{"compound": "BaTcF6", "space_group": "R-3, rhombohedral", "method": "r2SCAN meta-GGA", "depth of the other spin channel's band edge below the valence band maximum [eV]": 2.53, "opposite-spin CBM relative to the overall CBM [eV]": 1.42}
{"compound": "BaMg2Se3", "space_group": "Immm, orthorhombic", "method": "r2SCAN+rVV10", "effective hole mass parallel to b [mₑ]": 0.26, "hole effective mass along the c axis [mₑ]": 0.64, "mh* (∥ a) [mₑ]": 1.2}
{"compound": "Pd2Pt9Sb", "space_group": "P4/mmm, tetragonal", "method": "r2SCAN meta-GGA", "reflectance (λ = 450 nm) [%]": 63, "reflectance (λ = 550 nm) [%]": 67, "reflectance (λ = 633 nm) [%]": 70, "reflectance (λ = 650 nm) [%]": 71}
{"compound": "Ca3Zn4Ga2", "space_group": "C2/m, monoclinic", "method": "r2SCAN meta-GGA", "real dielectric function ε1(633 nm)": -8.9, "imaginary part of the relative permittivity at 633 nm": 18}
{"compound": "LiScP2S6", "space_group": "P-31c, trigonal", "method": "r2SCAN+rVV10", "shortest P–S bond length [Å]": 2.03, "shortest Sc–S bond length [Å]": 2.60, "shortest Li–S bond length [Å]": 2.68}
{"compound": "Ba4Ag3In", "space_group": "Pmm2, orthorhombic", "method": "r2SCAN meta-GGA", "distance between nearest silver atoms [Å]": 2.99, "shortest Ag–In bond length [Å]": 3.00, "shortest Ba–Ag bond length [Å]": 3.41, "shortest Ba–In bond length [Å]": 3.53}
{"compound": "CaAu2", "space_group": "P63/mmc, hexagonal", "method": "r2SCAN meta-GGA", "unscreened Drude plasma energy [eV]": 5.37, "unscreened plasma energy (minimum over polarisation directions) [eV]": 4.62, "lowest plasmon frequency [eV]": 8.43, "localized surface plasmon resonance quality factor −ε1/ε2 at 633 nm": 0.29, "opaque-surface solar absorptance α_sol [%]": 42, "fraction of daylight transmitted by a 10-nm-thick film [%]": 37}
{"compound": "Sc4PdPt2Au", "space_group": "R-3m, rhombohedral", "method": "r2SCAN meta-GGA", "average Bader volume of Sc [Å3]": 10.5, "average Bader volume of Pd [Å3]": 22.8, "average Bader volume of Pt [Å3]": 27.3, "average Bader volume of Au [Å3]": 25.9}
{"compound": "CoNiGa2", "space_group": "Cmcm, orthorhombic", "method": "r2SCAN meta-GGA", "mean Bader charge on cobalt atoms [e]": -0.26, "mean Bader charge on nickel atoms [e]": -0.37, "mean Bader charge on gallium atoms [e]": 0.32}
{"compound": "Ti2RhPdAl2", "space_group": "P-6m2", "method": "r2SCAN meta-GGA", "CIE L*": 81, "a*": 1, "CIE b*": 2, "C* value in CIELAB color space": 2}
{"compound": "ordered AgGa0.5Al0.5S2", "space_group": "I-4, tetragonal", "method": "r2SCAN meta-GGA", "stiffness coefficient c11 [GPa]": 91.2, "stiffness coefficient c12 [GPa]": 60.7, "stiffness coefficient c13 [GPa]": 60.2, "stiffness coefficient c33 [GPa]": 80.2, "stiffness coefficient c44 [GPa]": 24.0, "stiffness coefficient c66 [GPa]": 32.6}
{"compound": "ZnSeO4", "space_group": "Pmn21, orthorhombic", "method": "r2SCAN meta-GGA", "conduction-band effective mass [mₑ]": 0.38}